Computed values

formula  symmetry  method  result
Sn₂ScY  Pmc2₁, orthorhombic  DFT-r2SCAN  smallest tin–tin separation d_min 2.94 Å; NN Sc–Sn separation 3.00 Å; NN Y–Sn separation 3.01 Å
Nd3CuGeS7  P63  DFT-r2SCAN  NN Ge–S separation 2.18 Å; NN Cu–S separation 2.25 Å; NN Nd–S separation 2.84 Å
HfIn2  Cmcm  DFT-r2SCAN  smallest indium–indium separation d_min 2.97 Å; NN Hf–In separation 3.02 Å
PbMnInBr5  C2/c  r²SCAN+U+rVV10  NN Mn–Br separation 2.51 Å; NN Pb–Br separation 2.93 Å; NN In–Br separation 3.09 Å
Ga₄Ni₃MgLa₂  P4̄m2, tetragonal  DFT-r2SCAN  NN Ni–Ga separation 2.41 Å; NN Mg–Ga separation 2.63 Å; NN La–Ni separation 3.19 Å
RhRu₂U  P4/mmm, tetragonal  DFT-r2SCAN  NN Ru–Rh separation 2.80 Å; NN U–Ru separation 2.80 Å
Ga₂Pt₆Ni  C2/m, monoclinic  DFT-r2SCAN  NN Pt–Ga separation 2.55 Å; NN Ni–Pt separation 2.57 Å
Er₂S₃O₁₂  Pbcn, orthorhombic  DFT-r2SCAN  NN S–O separation 1.47 Å; NN Er–O separation 2.19 Å